Calculated properties

At the level of a mean-field microkinetic model on optB88-vdW//rev-vdW-DF2 (worse than guessing on published processes), Cu on Cu(111) by thermal ALD, Cu(P(CH3)3)Cp/HCHO (doses: 10 Pa for 2 s then 100 Pa for 10 s, with 5 s purges) (remark: this model missed its lab check; the precursor already loosens a ligand as it lands; the model has no sink for the precursor's carbon, so any that stays limits growth; no growth of Cu, with solid C favoured; that may be false, as this functional puts deposition too far uphill; not yet steady) shows a net number of Cu atoms deposited per unit area per cycle at 400 °C of 0.053 atoms/nm².
According to DFT-r2SCAN, substitutional Pt on the Ti site in rutile (TiO2) (charge 0, atom: O with 2 Ti at 1.95 to 1.96 Å and 1 Pt at 1.98 Å, 2.0 Å from the defect) has an O Bader charge q (ground state) of -1.05 e and a change in O Bader charge relative to the perfect crystal of 0.12 e.
According to r²SCAN+rVV10, the reaction O-La(C5H5)2* + O3 → O-La(C5H5)(C5H5O3)* (oxidant's insertion; following O-H* + LaCp3 → O-La(C5H5)2* + CpH; the grafted La is bonded to two O and two OH of the surface) on α-cristobalite SiO2(101) with single silanols (one OH per surface Si) at 4.9 per nm² (surface supercell of 1.63 nm²) (remark: other bonds change too) has a zero-point correction to the reaction barrier measured from an intermediate state of -0.06 eV, a ZPE(TS) − ZPE(separated reactants) of 0.04 eV and a change in the product's energy relative to the separated reactants on including ZPE of 0.12 eV.
At the DFT-HSE06 level, a missing oxygen atom with 2 added hydrogen atoms near the interface of SiO2 with the polar faces of Al0.25Ga0.75N (1.0 Å into amorphous SiO2 from interface 1 (metal-polar Al0.25Ga0.75N(0001)/SiO2)) (remark: one site in one model; the passivant doesn't stay bonded at the defect) shows an integrated spin density in charge state +4 of 0.00 μ_B.
At the r²SCAN+rVV10 level, charge-compensated Al/Sc co-doped polar orthorhombic Hf0.5Zr0.5O2 (Pca2_1) with Al on 3.12% and Sc on 3.12% of cation sites and vacancies on 1.56% of O sites (zero external stress, single Hf15Zr15AlScO63 SQS cell, concerted ferroelectric switching via tetragonal geometry) (remark: this method missed its lab check; real films switch at far lower fields) shows a homogeneous-switching coercive field from the path's steepest slope, forward of 10.4 MV/cm and a theoretical intrinsic coercivity from the steepest slope of the polarization-reversal path, backward of 9.1 MV/cm.
At the r²SCAN-D4//ωB97X-D3(BJ) level, the gas-phase dissociative electron attachment e⁻ + CoCp(NMe3) → Co(NMe3)⁻ (as loosely held pieces) + Cp (remark: not checked against measurements) shows a thermodynamic threshold energy at 0 K of 3.36 eV.
At the DFT-PBEsol level, a single B adatom on Pd(100) shows a d(ad–Pd), shortest, most stable site of 2.02 Å, an elevation above the unadsorbed surface's outermost atom at the energetically lowest site of 0.21 Å, a q_Bader at the most stable adsorption site of 0.45 e and an adatom local spin magnetic moment, magnitude, by Hirshfeld analysis at the energetically most favorable site of 0.00 μ_B.
According to DFT-r2SCAN, substitutional O on the As site adjacent to an Al vacancy in AlAs (energetically preferred configuration in each charge state) (remark: not checked against measurements) has a relaxation volume in charge state -1 with the Fermi level at the valence band maximum of -32.5 Å3, a trace of the relaxation volume tensor for q = -1, EF at the CBM of -29.3 Å3, a lower bound over defect orientations of the formation energy change per unit tensile biaxial strain in the (001) plane, charge -1, Fermi level at VBM of 128 meV/%, an upper bound over defect orientations of the formation energy change per unit tensile biaxial strain in the (001) plane, charge -1, Fermi level at VBM of 178 meV/%, a rate of change of the formation energy with uniaxial-stress tensile strain along [110], q = -1, Fermi energy at the valence band edge, lowest value over orientations of 35 meV/% and a maximum strain derivative of the defect formation energy over orientations, uniaxial tension along [110], charge state -1, Fermi level at the VBM of 140 meV/%.
At the r²SCAN with semicore states level, a Zn atom (bonded to 5 O at 2.04 to 2.25 Å) in In-Zn-O in the amorphous phase (In:Zn at. ratio 1:2) (defect-free, melt-quenched sample 7) (remark: such values missed their lab check; a learned potential made the glass) shows a ⁶⁷Zn C_Q of 14.7 MHz.
At the DFT-r2SCAN level, an O atom (bonded to 2 In and 1 Zn; 3.12 Å from the defect) at interstitial H (charge +1; as a hydroxyl; nearest metals Ga at 2.6 Å, In at 2.6 Å, In at 2.8 Å, In at 3.0 Å and In at 3.3 Å) in In-Ga-Zn oxide (amorphous, 4:1:1 metal atomic ratio) (remark: such values missed their lab check; a learned potential made the glass; the structure isn't a minimum in HSE06; includes a lasting rearrangement of the glass) shows a nuclear quadrupole coupling constant C_Q of ¹⁷O of 4.37 MHz and an EFG asymmetry parameter η of 0.73.
According to DFT-HSE06, an O atom (bonded to 2 Si at 1.61 to 1.67 Å with an angle of 131°; 3.4 Å from the defect's centre; 2.7 Å into the amorphous SiO2 from the interface) at an O vacancy with added 2 F (charge 0; 0.1 Å into the amorphous SiO2 from the interface) in a stack of monoclinic HfO2(001) on amorphous SiO2 (remark: one small model of the interface; atoms move off their sites) has a ground-state O partial charge from intrinsic atomic orbitals of -0.91 e.
According to BEEF-vdW on rescaled rev-vdW-DF2 geometries, hydrogen interstitial in the subsurface region of θ-CuAl2(001) (Al-terminated) (1.4 hydrogen atoms per nm², in the most stable of the sites lying up to 2.15 Å under the surface) (remark: the same calculation in rev-vdW-DF2 missed its lab check on pure metals) has a dissociative absorption energy of gaseous H2 per H atom (negative for exothermic uptake) of 0.60 eV and a ΔE vs. H(ads) of 0.61 eV.
At the B3LYP-D4/C-PCM with 12 explicit outer waters level, [Cd(CH2N5)2(H2O)4]⁰(aq) (octahedral, singlet, ligand bound by 2 ring N; ligand, in any protonation state: 5-aminotetrazolate) shows a mean coordination bond length ⟨Cd–N(ring)⟩ of 2.296 Å, an average Cd–Ow bond distance of 2.398 Å, a number of H-bonds donated by the solute to the outer waters of 6 and a nHB accepted from outer-shell waters of 7.
At the HSE06 ΔSCF on r²SCAN+rVV10 geometries level, an O atom (in CH4InO; bonded to H and In; accepting an H bond from O) of the adsorbed product of the step O-InMe2* + H2O → O-InMe(OH)* + CH4 (earlier: InMe3 binds at O-H and loses Me as CH4) on hydroxylated cubic bixbyite In2O3(111) (3.4 bridging OH/nm²) (at a coverage of 0.56/nm²) (remark: its lab check passed, but had no case like this; the product may have lower forms) shows an O 1s core-level binding energy (CLBE, from the surface's pre-adsorption vacuum level, aligned to one measured peak) of 535.79 eV and an O 1s binding energy shift relative to the substrate peak of 1.97 eV.
According to PW6B95-D3(BJ)//ωB97X-D3(BJ), the homogeneous gas-phase protolytic reaction between SiH2Cl2 and PH3 producing PH2SiH2Cl and HCl (remark: the same calculation in ωB97M-V missed its lab check on activation energies) has an activation enthalpy at 298 K relative to the separated reactants on the singlet surface of 142.3 kJ/mol.
At the rev-vdW-DF2 level, ScCl3 on Al/Sc-terminated Al3Sc(111) with 8.6 preadsorbed CH3 per nm² (A = 1.16 nm²) (remark: the layer rearranges into a higher form than its reference, and a lower one may exist) shows a Bader charge on the adsorbate (net) of -0.23 e, a Δφ on adsorption of 1.90 eV and a highest harmonic vibrational frequency of the adsorbate of 402 cm-1.